Simulation summary

According to r2SCAN+rVV10, a short-circuited TaN(111)/Hf0.5Zr0.5O2(001)/TaN(111) capacitor with a polar Pca2_1 film and Ta-terminated electrodes (8 cation planes thick, ordered alloy, rock-salt TaN strained to fit the film, abrupt single-domain model, polarization counted from cubic fluorite, with 1/2 O removed for each outermost cation at its top interface, polarized toward the top interface, at the interface that the polarization points toward) (remark: not checked against measurements; an electrode reconstructed; the film reconstructed here) has a height of the first electrode layer above the film's outermost cations of 2.48 angstrom, a first-layer buckling of the electrode of 0.44 angstrom, a net Bader charge on the half of the electrode adjacent to the interface of -0.08 e/nm², a mean QTAIM charge of the outermost O atoms in the film of -1.38 e and a greatest out-of-plane protrusion of the film's O atoms past its interfacial cation layer of 1.18 angstrom.

At the RPBE//rev-vdW-DF2 level, the reaction Ni(acac)2(g) + 16 O3(g) → Ni(s) + 10 CO2(g) + 7 H2(g) + 16 O2(g) (acac: acetylacetonate) (remark: this method missed its lab check, putting depositions too far uphill) shows a ΔE_elec of reaction of -54.12 eV, a reaction Gibbs energy at 200 °C with all gaseous species at partial pressures of 1 bar of -65.45 eV, a reaction Gibbs energy at 300 °C with all gaseous species at partial pressures of 1 bar of -67.58 eV and a reaction Gibbs energy at 400 °C with all gaseous species at partial pressures of 1 bar of -69.70 eV.